Calculated properties

Calculations on the reaction Hf(NMe2)4 → Hf(NMe2)3* + NMe2* (Hf(NMe2)4 = tetrakis(dimethylamido)hafnium) at a full inhibitor layer of hexamethyldisilazane (bound by SiMe3(NHSiMe3) → Si2C6H18N* + ½ H2; 1.9 per nm²) on pristine Ru(0001) (1.57 nm² cell) with r²SCAN+rVV10 (remark: an unconfirmed saddle; the inhibitors move aside, over an unknown barrier) yield a length of the reacting Hf–N bond in the transition-state structure of 3.49 angstrom and a length of the reacting N–Ru bond in the transition-state structure of 2.06 angstrom.

Calculations on the reaction [C6H6N]* + Hf(NO3)4 → NO3* + [C6H6N]Hf(NO3)3 at a full inhibitor layer of aniline (bound by aniline → C6H6N* + ½ H2; 5.4 per nm²), less one molecule per cell, on pristine Cu(111) (1.48 nm² cell) with r²SCAN+rVV10 (remark: a surface atom is drawn up, over an unknown barrier; an unconfirmed saddle) yield a length of the reacting Hf–N bond in the transition-state structure of 2.45 angstrom, a shorter of the two Hf-O distances involved in the reaction at the transition state of 2.28 angstrom, a d$_{long}$(Hf-O) of the reacting pairs at the TS of 2.73 angstrom, a length of the reacting O–Cu bond in the transition-state structure of 2.52 angstrom and a length of the reacting N–Cu bond in the transition-state structure of 1.97 angstrom.

Calculations on the reaction [C6H4N3]* + HfCl4 → Cl* + [C6H4N3]HfCl3 at a full inhibitor layer of benzotriazole (bound by benzotriazole + NH2* → C6H4N3* + NH3; 3.4 per nm²), less one molecule per cell, on amorphous Si3N4 with 4.3 NH2 and 4.3 NH per nm² (1.16 nm² cell) with r²SCAN+rVV10 (remark: an unconfirmed saddle; one patch of a glass that a learned potential made; the slab has a lower form) yield a length of the reacting Hf–N bond in the transition-state structure of 3.01 angstrom, a length of the reacting Cl–Si bond in the transition-state structure of 2.21 angstrom, a length of the reacting Hf–Cl bond in the transition-state structure of 2.64 angstrom and a length of the reacting N–Si bond in the transition-state structure of 2.63 angstrom.

Calculations on the reaction Hf(NMe2)4 → Hf(NMe2)3* + NMe2* (Hf(NMe2)4 = tetrakis(dimethylamido)hafnium) at a full inhibitor layer of HCOOH (bound by HCOOH → CHO2* + ½ H2; 7.4 per nm²), less one molecule per cell, on bare W(110) (1.48 nm² cell) with r²SCAN+rVV10 (remark: the inhibitors move aside, over an unknown barrier) yield a length of the reacting Hf–N bond in the transition-state structure of 2.29 angstrom and a length of the reacting N–W bond in the transition-state structure of 3.42 angstrom.